DFT results

I4MgN2Zr2 in C2/m was studied in derived from perturbation theory for the dielectric response (r²SCAN), where its largest principal refractive index equals 2.53 and its largest principal value of Z*(Zr) equals 6.51 e.

Within derived from perturbation theory for the dielectric response (r²SCAN), Cl10Hf3 in P-1 is found to have a largest principal refractive index of 2.54 and a largest principal value of Z*(Hf) of 7.49 e.

Within derived from perturbation theory for the dielectric response (r²SCAN), Cs2Ni3Se4 in Fmmm is found to have a largest principal refractive index of 2.86 and a mean Born effective charge Z* of nickel of 0.03 e.

Within derived from perturbation theory for the dielectric response (r²SCAN), TaOI2 in C2/m is found to have a largest principal refractive index of 2.84 and a largest principal value of Z*(Ta) of 8.98 e.

Pb2HfS4 in Cmce was studied in derived from perturbation theory for the dielectric response (r²SCAN), where its largest principal refractive index equals 3.25 and its mean Born effective charge Z* of lead equals 3.86 e.

Within derived from perturbation theory for the dielectric response (r²SCAN), KPb3SbTe5 in C2/m is found to have a largest principal refractive index of 4.45 and a mean Born effective charge Z* of antimony of 7.05 e.

Within derived from perturbation theory for the dielectric response (r²SCAN), cubic KO3Ta is found to have a largest principal refractive index of 2.21 and a largest principal value of Z*(Ta) of 8.54 e.

F2MoO6Zr2 in Cmm2 was studied in derived from perturbation theory for the dielectric response (r²SCAN), where its largest principal refractive index equals 2.35 and its largest principal value of Z*(Zr) equals 7.56 e.

Within derived from perturbation theory for the dielectric response (r²SCAN), IIn2LiTe3 in Cm is found to have a largest principal refractive index of 2.59 and a mean Born effective charge Z* of indium of 2.61 e.

PtSe2Y2 in R-3m was studied in derived from perturbation theory for the dielectric response (r²SCAN), where its largest principal refractive index equals 3.29 and its mean Born effective charge Z* of platinum equals -1.87 e.

Br3Cl3Zr2 in P-62m was studied in derived from perturbation theory for the dielectric response (r²SCAN), where its largest principal refractive index equals 4.34 and its largest principal value of Z*(Zr) equals 4.16 e.

Within derived from perturbation theory for the dielectric response (r²SCAN), F10O9Zr7 in Pbam is found to have a largest principal refractive index of 1.94 and a largest principal value of Z*(Zr) of 7.96 e.

Within derived from perturbation theory for the dielectric response (r²SCAN), Pb3Sb2Te6 in P2/m is found to have a largest principal refractive index of 5.13 and a mean Born effective charge Z* of lead of 5.57 e.

Within derived from perturbation theory for the dielectric response (r²SCAN), rucklidgeite (Bi2PbTe4) in R-3m is found to have a largest principal refractive index of 5.20 and a mean Born effective charge Z* of lead of 5.42 e.

vysotskite (PdS) in P42/m was studied in derived from perturbation theory for the dielectric response (r²SCAN), where its largest principal refractive index equals 4.68 and its mean Born effective charge Z* of palladium equals -0.43 e.

BiClTe in Pnma was studied in derived from perturbation theory for the dielectric response (r²SCAN), where its largest principal refractive index equals 3.77 and its mean Born effective charge Z* of bismuth equals 4.59 e.